Calculated properties

DFT-HSE06 predicts that Ga₃FeMg₂ (Cmcm, No. 63) has a calculated band gap of 0.00 eV.
r2SCANh gives IrNaRbKBr₆ (Cm, No. 8) a calculated band gap of 2.91 eV.